Calculated properties

Task: estimate the r²SCAN result for a neutral Mg vacancy (site 1 of 3) in Mg5Ag6Al (C2/m) (24-atom cell) (remark: doubtful: the result may have an error that comes from the set-up or the analysis).
Answer: mean outward shift of the defect site's first shell of neighbours -0.086 Å

Task: estimate the LDA+U result for a sheet of monoclinic CrLiBr$_4$ (P2/m) (2 layers).
Answer: hole mass (harmonic mean over directions) 0.823 m_e and largest spin moment on one atom 3.204 μB

Q: What does r²SCAN give for monoclinic NbTi$_4$ZrN$_6$ (P2/m)?
A: The density of states within about 0.4 eV of the Fermi level is 0.447 states/eV per atom.

Task: estimate the r2SCAN+D3(BJ) result for Y6MoO12 (R-3).
Answer: mean electronic relative permittivity 4.466 and long-wavelength refractive index (mean over directions) 2.113